Calculated properties

* monoclinic Sn₂ZnO₃ [P2₁/m, no. 11]: HLE16 electron band mass 0.65 m_e
* tetragonal Mg₂Hg₂ZnTe₅ [I4̄m2, no. 119], under biaxial strain of +2% in the (001) plane, other dimensions fixed: OFR2 electron band mass 0.08 m_e
* triclinic C₁₄H₆Br₂O₂ [P1̄, no. 2], under 6 GPa pressure: LDA (remark: doubtful) electron band mass 1.69 m_e
* monoclinic C₂₂H₁₄N₂ [P2₁/c, no. 14], under 2 GPa pressure: r2SCAN+rVV10 electron band mass 1.30 m_e
* monoclinic AlSiTe₃ [C2/m, no. 12]: rev-vdW-DF2 electron band mass 0.41 m_e
* tetragonal GaN (gallium mononitride) [P4₂/mnm, no. 136]: r2SCAN+rVV10 electron band mass 0.19 m_e; vs lab value: GaN (wurtzite, P63mc): electron mass = 0.2 m_e (300 K)
* tetragonal MgRuO₄ [I4₁/amd, no. 141]: r²SCAN electron band mass 2.47 m_e
* tetragonal AuAlGeSe₄ [I4̄, no. 82]: LDA electron band mass 0.11 m_e
* triclinic C₃H₆N₈ [P1̄, no. 2], under 3 GPa pressure: r2SCAN+D3(BJ)-ATM electron band mass 4.43 m_e
* triclinic C₄Cl₄S₃ [P1̄, no. 2], under 1.5 GPa pressure: r2SCAN+D3(BJ) electron band mass 1.70 m_e
* Gd2CN2O2 [P-3m1], -0.75% biaxial strain in the (0001) plane: r²SCAN (remark: doubtful) electron band mass 3.33 m_e
* triclinic C₁₆H₁₂N₂O₈PtS₄ [P1̄, no. 2], under 6 GPa pressure: TM electron band mass 1.00 m_e
* C5H3I2N [Fmm2]: r2SCAN+D4 (remark: doubtful) electron band mass 0.93 m_e
* ScIn3S6 [R-3], -0.5% biaxial strain in the (10-10) plane: r²SCAN electron band mass 0.19 m_e
* wurtzite aluminium nitride, under +1.12% shear between [112̄0] and [11̄00]: r²SCAN electron band mass 0.31 m_e
* orthorhombic InS (indium(II) sulfide) [Pnnm, no. 58], uniaxial strain ∥ [001]: +1.5%: PBEsol (remark: doubtful: it relaxed to a cell whose proportions differ from the given one's by over 8%) electron band mass 0.24 m_e; vs lab value: unstrained InS (orthorhombic, Pnnm): electron mass = 0.4 m_e
* rhombohedral K₅CuP₂ [R3̄m, no. 166]: PBEsol electron band mass 0.25 m_e
* orthorhombic WMo₃S₆Se₂ [Imm2, no. 44], under +3.6% shear between [001] and [100]: r2SCAN+D3(BJ) electron band mass 0.62 m_e
* chalcopyrite copper aluminium disulphide, under +4.5% shear between [100] and [001]: PBEsol electron band mass 0.20 m_e; vs lab value: unstrained CuAlS2 (I-42d): electron mass = 0.12 m_e (single crystal, exciton reflectivity analysis)
* cubic Ba₂CdSeO₆ [Fm3̄m, no. 225]: TASK electron band mass 0.25 m_e
* cubic BaPO₃ [Fm3̄m, no. 225]: AM05 electron band mass 0.33 m_e
* PbHg2SeTe2 [Cm]: OFR2 electron band mass 0.18 m_e
* monoclinic Ga₄Se₃S [Cm, no. 8], under +1.5% shear between [010] and [100]: r2SCAN+D3(BJ) (remark: doubtful) electron band mass 0.39 m_e
* cubic Na₃TeF [Pm3̄m, no. 221]: PBEsol electron band mass 0.23 m_e
* monoclinic La₂YIn₃S₆ [C2/m, no. 12], (010) biaxial strain, ε = +0.75%: WC electron band mass 0.77 m_e
* triclinic Al₃GaP₄S₁₂Se₄ [P1, no. 1], under biaxial strain of +1% in the (001) plane, other dimensions fixed: PBEsol electron band mass 0.76 m_e
* CsBrCl2 [P63/mmc], +1% biaxial strain in the (0001) plane: GLLB-SC electron band mass 2.10 m_e
* monoclinic C₂H₄N₂O₂ [P2₁/c, no. 14]: rVV10 electron band mass 1.31 m_e
* orthorhombic PbMg₂ZnTe₄ [Pmm2, no. 25]: r²SCAN electron band mass 0.52 m_e
* trigonal Cs₂LiRhF₆ [P3̄m1, no. 164], uniaxial strain ∥ [112̄0]: -1%: PBEsol (remark: doubtful) electron band mass 7.01 m_e
* NaLiZnTe2 [P3m1], +3% biaxial strain in the (0001) plane, other dimensions held: HSE06 electron band mass 0.14 m_e
* monoclinic C₄H₁₀F₄GeS₂ [P2₁/c, no. 14], under 1.5 GPa pressure: HISS (remark: doubtful) electron band mass 2.99 m_e